Task: estimate the r2SCAN+rVV10 result for Cs/1T-HfS₂ monolayer with one upper-face S monovacancy (one Cs atom, no substrate) (at the first-order saddle point of the penetration path) (remark: the spin state depends on the k-mesh).
Answer: m_Hirshfeld(Cs) 0.00 μB and net spin moment 1 μB